Computed values

1. O interstitial in low-density amorphous InGaZnO4 (5.53 g/cm³), site forming a peroxide in charge state 0, one O bonded to Ga (1.91 Å) and Zn (2.02 Å), the other to Zn (1.90 Å) and In (2.20 Å): DFT (r2SCAN) (remark: a learned potential made the glass; not checked against measurements, and a related check on crystals missed; the RPA puts such levels lower in energy; one site in one model) (0/2-) thermodynamic transition level below the conduction band edge 1.07 eV